formula  system  theory  remark  ¹¹⁵In Fermi contact hyperfine coupling [MHz]  ¹¹⁵In A-tensor principal value (smallest by absolute value) [MHz]  principal hyperfine parameter Aii of ¹¹⁵In (second largest in magnitude) [MHz]  principal hyperfine parameter Aii of ¹¹⁵In (largest in magnitude) [MHz]
low-density non-crystalline InGaZnO4 (mass density 5.24 g/cm³)  In atom (neighbours O at 2.13, 2.18, 2.18, 2.23, 2.25 and 2.31 Å; nearest metal Zn at 3.17 Å; 3.55 Å from the defect) at interstitial H (charge 0; as H on metal; nearest metals Zn at 1.8 Å, In at 2.4 Å, Zn at 2.6 Å, In at 2.7 Å and Zn at 2.8 Å)  r2SCAN meta-GGA  a learned potential made the glass; the structure isn't a minimum in HSE06; this method's Ga and In couplings were 30 to 70% too small in two measured radicals; the isotropic part lacks core polarization; this form is never the stable one in HSE06  -37.6  -36.8  -37.5  -38.5